Computed values

According to GLLB-SC, ordered Cd₀.₂₅Mg₀.₅Zn₀.₂₅S₀.₇₅Se₀.₂₅ (space group Cm, No. 8) (+2.4% biaxial strain in the (001) plane) has a hole effective mass mh* harmonically averaged over directions of 0.611 m_0.
At the PBE+U level, ordered Hg₀.₅Zn₀.₅S (space group P6₃mc, No. 186) (at 1.5 GPa) shows a hole effective mass mh* harmonically averaged over directions of 0.246 m_0.
According to LDA, ordered Ga₀.₅Al₀.₅P (space group Cm, No. 8) has a hole effective mass mh* harmonically averaged over directions of 0.332 m_0.
At the PBEsol level, CuAgAl₂Se₄ (space group I-4, No. 82) (+2% biaxial strain in the (001) plane, other dimensions held) shows a hole effective mass mh* harmonically averaged over directions of 0.321 m_0, an energy relative to the unstrained structure of 7.643 meV/atom and a ⟨σ∥⟩ (tension positive) of 2.632 GPa.
At the GLLB-SC level, Sr₂InVO₆ (space group Fm-3m, No. 225) (+2.25% shear strain between [110] and [001]) (remark: doubtful) shows a hole effective mass mh* harmonically averaged over directions of 1.536 m_0.
At the PBE level, ordered BaZr₀.₅Ti₀.₅O₃ (space group Pmm2, No. 25) (+0.5% biaxial strain in the (010) plane) (remark: doubtful) shows a hole effective mass mh* harmonically averaged over directions of 1.367 m_0.
At the PW91 level, a sheet of Zr3Cl4F2 (-1.5% uniaxial strain in its plane, at right angles to a shortest lattice vector) shows a hole effective mass mh* harmonically averaged over directions of 0.501 m_0.
According to r2SCAN, ordered Zr₀.₇₅Ti₀.₂₅O₂ (space group I-42m, No. 121) has a hole effective mass mh* harmonically averaged over directions of 1.711 m_0.
According to r2SCAN, ordered Sc₀.₂₅Ga₀.₅Al₀.₂₅N (space group P3m1, No. 156) (+3.6% biaxial strain in the (0001) plane, other dimensions held) has a hole effective mass mh* harmonically averaged over directions of 0.659 m_0.
According to PBE, Ba₂InTaO₆ (space group P4/mmm, No. 123) (-0.5% biaxial strain in the (110) plane) (remark: doubtful) has a hole effective mass mh* harmonically averaged over directions of 0.641 m_0.
At the WC level, ordered Sn₀.₅GeSi₁.₅N₄ (space group C2, No. 5) (remark: doubtful) shows a hole effective mass mh* harmonically averaged over directions of 1.311 m_0.
According to WC, Pb2SSe (space group P4/nmm) (+0.75% biaxial strain in the (001) plane) has a hole effective mass mh* harmonically averaged over directions of 0.120 m_0.
At the rev-vdW-DF2 level, alpha-PbO (+2.25% biaxial strain in the (001) plane, other dimensions held) (remark: doubtful) shows a hole effective mass mh* harmonically averaged over directions of 2.869 m_0.
At the PBE level, Hf₈O₁₃ (space group R-3, No. 148) (+1.6% biaxial strain in the (10-10) plane) (remark: doubtful) shows a hole effective mass mh* harmonically averaged over directions of 0.786 m_0 and an energy relative to the unstrained structure of 4.780 meV/atom.
According to vdW-DF-C09, ordered LiTa₀.₅Nb₀.₅O₃ (space group R3, No. 146) has a hole effective mass mh* harmonically averaged over directions of 2.117 m_0.
According to PBEsol, ordered ZnSn₀.₅Si₀.₅O₃ (space group R3, No. 146) has a hole effective mass mh* harmonically averaged over directions of 2.732 m_0.